Simulation summary

We ran HSE06 on the (11-20) face of trigonal GaBP2 (No. 156) (film thickness 7.0 Å) and found that its IP is 5.77 eV.
We ran PBEsol on tetragonal intermetallic Sc2Ag3 (No. 139) and found that its stiffness matrix element C33 is 135.8 GPa, its stiffness matrix element C44 is 49.71 GPa and its Poisson's ratio (Hill) is 0.342.
We ran r²SCAN on neutral C_i in monoclinic intermetallic Pd3AgZn (No. 12) (periodic cell with 30 atoms) and found that its maximum displacement of a host atom from its unrelaxed position is 0.079 angstrom.
When Ti4Ni7AgAl4 (P-43m) is calculated with HSE06 (remark: doubtful), the formation energy referenced to the Fm-3m phases of TiAg2Al and TiNi2Al is 31.38 meV per atom.
We ran HSE06 on the (10-10) face of hexagonal Al2O3 (alumina) (No. 194) (film thickness 7.8 Å) and found that its IP is 7.32 eV.
We ran SevenNet-0 (machine-learned potential) on trigonal HfPt2O6 (hafnium platinum oxide) (No. 162) (remark: without LO-TO splitting) and found that its ω_max(Γ) is 639 cm⁻¹.
We ran r2SCAN+rVV10 on Pb_Cu (site 2 of 2) in rhombohedral Cu2SnCl6 (copper tin chloride) (No. 146) (site fraction 1/8) and found that its total magnetic moment per cell is 1 μB and its largest on-site spin moment is 0.209 μB.
When Pd substituting for Au (12-fold site) in CaAu6Ge2 (P4/mmm) (1 in 24) is calculated with HSE06 (remark: doubtful), the substitutional energy is -0.38 eV.